Calculated properties

Formula & Method & Remark & Thermodynamic threshold (T = 0 K) [eV] \\
\hline
gas-phase ion-pair formation e⁻ + SiMeCl → SiMe⁺ + Cl⁻ + e⁻ & r2SCAN-D4//ωB97X-D3(BJ) & not checked against measurements & 8.11 \\